Q: What does DFT-PBEsol give for a tantalum-for-hafnium substitution (Ta<sub>Hf</sub>) in trigonal ZrHfYLi [#156] (25% Ta)?
A: The cell parameter a is 3.193 Å, the cell length c is 10.57 Å, the average of the 12 shortest interatomic distances from the doping site is 3.116 Å and the relative change in mean atomic volume is -1.967 %.

Task: estimate the DFT-PBE result for an indium-for-germanium substitution (In<sub>Ge</sub>) (site 1 of 3) in monoclinic Ge<sub>4</sub>SeS<sub>3</sub> [#8] (1 in 16).
Answer: cell parameter a 11.21 Å, unit-cell parameter b 7.704 Å, cell length c 4.098 Å, average of the 6 shortest interatomic distances from the doping site 2.889 Å and relative change in mean atomic volume 1.346 %

Task: estimate the PBE+D3(BJ) result for Cd substituting for Ga in In3GaSe3S [P3m1] (1 in 4).
Answer: cell parameter a 3.964 Å, cell length c 16.09 Å, average of the 4 shortest interatomic distances from the doping site 2.671 Å and relative change in mean atomic volume 0.501 %

Q: What does DFT-PBEsol give for niobium at a substitutional site (Nb<sub>W</sub>) in tungsten (1 in 32)?
A: The cell parameter a is 3.159 Å, the average of the 8 shortest interatomic distances from the doping site is 2.748 Å and the relative change in mean atomic volume is 0.310 %.

Q: What does PBE+D3(BJ) give for a lanthanum-for-tantalum substitution (La<sub>Ta</sub>) in orthorhombic tantalum nickel sulfide [#63] (25% La)?
A: The cell parameter a is 3.462 Å, the unit-cell parameter b is 11.42 Å, the cell length c is 16.16 Å, the average of the 8 shortest interatomic distances from the doping site is 2.975 Å and the relative change in mean atomic volume is 5.335 %.

Q: What does DFT-PBEsol give for a tin-for-antimony substitution (Sn<sub>Sb</sub>) in trigonal Zn<sub>2</sub>CaSb<sub>2</sub> [#164] (1 in 12)?
A: The cell parameter a is 4.404 Å, the cell length c is 7.369 Å, the average of the 4 shortest interatomic distances from the doping site is 2.645 Å and the relative change in mean atomic volume is -0.315 %.

Task: estimate the DFT-PBE result for Sb substituting for Hg in CdHgTe2 [R3m] (1 in 7).
Answer: cell parameter a 4.725 Å, cell length c 23.22 Å, average of the 4 shortest interatomic distances from the doping site 3.022 Å and relative change in mean atomic volume 2.192 %

Q: What does DFT-PBEsol give for C2Si3 [Cm]?
A: The cell parameter a is 17.10 Å, the unit-cell parameter b is 3.142 Å, the cell length c is 4.604 Å and the conventional-cell β is 105.5 deg.

Task: estimate the DFT-PBEsol result for NiAs-type CuSn [#194].
Answer: cell parameter a 4.123 Å, cell length c 4.967 Å, density 8.278 g/cm³, mean nearest-neighbor separation 2.584 Å and smallest interatomic separation 2.484 Å
Experimentally, CuSn (P63/mmc) has a = 4.198, c = 5.096 Å (NiAs type).

Task: estimate the DFT-PBE result for tetragonal Ge<sub>2</sub>SiN<sub>4</sub> [#122].
Answer: cell parameter a 6.810 Å, cell length c 6.684 Å, density 4.915 g/cm³, mean nearest-neighbor separation 1.790 Å and average distance from Si to its 4 nearest neighbors 1.757 Å

Task: estimate the DFT-PBEsol result for Sc substituting for Hf in C15 HfZn2 [Fd-3m] (1 in 8).
Answer: cell parameter a 7.230 Å, average of the 16 shortest interatomic distances from the doping site 3.038 Å and relative change in mean atomic volume 0.172 %

Q: What does DFT-PBEsol give for monoclinic Ge<sub>2</sub>Sc<sub>2</sub>Se<sub>2</sub>Te<sub>3</sub> [#8]?
A: The cell parameter a is 12.75 Å, the unit-cell parameter b is 5.684 Å, the cell length c is 8.994 Å, the density is 5.533 g/cm³, the mean nearest-neighbor separation is 2.716 Å and the conventional-cell β is 134.4 deg.

Q: What does DFT-r2SCAN give for orthorhombic B<sub>3</sub>SbAs<sub>2</sub> [#44]?
A: The cell parameter a is 3.494 Å, the unit-cell parameter b is 10.48 Å, the cell length c is 4.949 Å, the density is 5.571 g/cm³, the mean nearest-neighbor separation is 2.099 Å and the smallest interatomic separation is 2.072 Å.

Task: estimate the DFT-PBEsol result for a titanium-for-scandium substitution (Ti<sub>Sc</sub>) in trigonal CuScSi [#157] (1 in 9).
Answer: cell parameter a 6.288 Å, cell length c 3.895 Å, average of the 15 shortest interatomic distances from the doping site 2.933 Å and relative change in mean atomic volume -1.392 %

Q: What does DFT-PBEsol give for a freestanding sheet of Sb<sub>2</sub>SeTe<sub>2</sub>?
A: The cell parameter a is 4.155 Å and the vertical height h between the lowest and highest atoms is 7.226 Å.

Q: What does DFT-r2SCAN give for L12 Pt<sub>3</sub>Ni?
A: The cell parameter a is 3.851 Å.

Task: estimate the PBE+D3(BJ) result for α-tin monoxide [#129].
Answer: cell parameter a 3.838 Å, cell length c 4.748 Å, density 6.397 g/cm³, mean nearest-neighbor separation 2.243 Å and average layer spacing d<sub>avg</sub> 4.747 Å
Measurements on it find a = 3.796 Å (litharge type (B10)) and a density of 6.45 g/cm³ (tetragonal, 298 K).

Q: What does DFT-PBEsol give for rhombohedral Ir<sub>3</sub>Zr<sub>2</sub>Li<sub>3</sub>B [#160]?
A: The cell parameter a is 5.685 Å and the cell length c is 13.26 Å.

Q: What does DFT-r2SCAN give for NaCl-type scandium monocarbide?
A: The cell parameter a is 4.678 Å, the density is 3.696 g/cm³, the mean nearest-neighbor separation is 2.339 Å and the smallest interatomic separation is 2.339 Å.
In the lab, it shows a density of 3.59 g/cm³.

Task: estimate the DFT-PBE result for a gallium-for-lead substitution (Ga<sub>Pb</sub>) (site 2 of 4) in trigonal PbSiC<sub>2</sub> [#156] (8.33% Ga).
Answer: cell parameter a 3.390 Å, cell length c 22.66 Å, average of the 4 shortest interatomic distances from the doping site 2.035 Å and relative change in mean atomic volume -1.990 %

Task: estimate the PBE+D3(BJ) result for an arsenic-for-sulfur substitution (As<sub>S</sub>) in trigonal titanium disulfide [#164] (1 in 18).
Answer: cell parameter a 3.357 Å, cell length c 5.470 Å, average of the 3 shortest interatomic distances from the doping site 2.573 Å and relative change in mean atomic volume -0.874 %

Task: estimate the r2SCAN+D3(BJ) result for orthorhombic BiAgOCl<sub>2</sub> [#63].
Answer: cell parameter a 3.606 Å, unit-cell parameter b 13.41 Å, cell length c 8.643 Å, density 6.415 g/cm³, mean nearest-neighbor separation 2.462 Å and average layer spacing d<sub>avg</sub> 6.707 Å

Q: What does DFT-r2SCAN give for hexagonal AlCu [#187]?
A: The cell parameter a is 2.750 Å and the cell length c is 4.048 Å.

Task: estimate the DFT-PBEsol result for cubic PbZrBa<sub>2</sub>O<sub>6</sub> [#225].
Answer: cell parameter a 8.466 Å

Task: estimate the DFT-PBEsol result for a tin-for-aluminum substitution (Sn<sub>Al</sub>) in orthorhombic AlB<sub>2</sub>P<sub>2</sub>As [#44] (1 in 5).
Answer: cell parameter a 3.425 Å, unit-cell parameter b 3.453 Å, cell length c 15.32 Å, average of the 4 shortest interatomic distances from the doping site 2.485 Å and relative change in mean atomic volume 1.286 %

Task: estimate the PBE+D3(BJ) result for Re substituting for Ta in TaMoS4 [P-3m1] (1 in 6).
Answer: cell parameter a 3.208 Å, cell length c 24.01 Å, average of the 6 shortest interatomic distances from the doping site 2.397 Å and relative change in mean atomic volume -1.336 %

Q: What does DFT-PBEsol give for trigonal Zn<sub>2</sub>SeTe [#156]?
A: The cell parameter a is 4.132 Å, the cell length c is 6.793 Å, the density is 5.577 g/cm³, the mean nearest-neighbor separation is 2.488 Å and the smallest interatomic separation is 2.438 Å.

Task: estimate the DFT-PBE result for trigonal GeSi<sub>3</sub>C<sub>3</sub>Sn [#156].
Answer: cell parameter a 3.403 Å, cell length c 11.40 Å, density 4.526 g/cm³, mean nearest-neighbor separation 1.968 Å and smallest interatomic separation 1.871 Å

Task: estimate the DFT-PBEsol result for a (100) film of ThCu2Ge2 (about 8 Å thick (on the ordered crystal's own axes)).
Answer: cell parameter a 4.144 Å, unit-cell parameter b 9.972 Å, mean nearest-neighbor separation 2.529 Å and vertical height h between the lowest and highest atoms 6.526 Å

Task: estimate the DFT-PBEsol result for an oxygen-for-carbon substitution (O<sub>C</sub>) in orthorhombic TiHfCSi [#31] (25% O).
Answer: cell parameter a 3.036 Å, unit-cell parameter b 6.943 Å, cell length c 5.341 Å, average of the 7 shortest interatomic distances from the doping site 2.361 Å and relative change in mean atomic volume 4.539 %

Task: estimate the DFT-PBE result for a hafnium-for-titanium substitution (Hf<sub>Ti</sub>) (site 1 of 2) in orthorhombic Ti<sub>3</sub>ZrO<sub>8</sub> [#21] (1 in 9).
Answer: cell parameter a 5.478 Å, unit-cell parameter b 10.09 Å, cell length c 5.485 Å, average of the 6 shortest interatomic distances from the doping site 2.075 Å and relative change in mean atomic volume 1.881 %

Task: estimate the DFT-PBEsol result for trigonal lanthanum yttrium oxide [#164].
Answer: cell parameter a 3.776 Å and cell length c 11.82 Å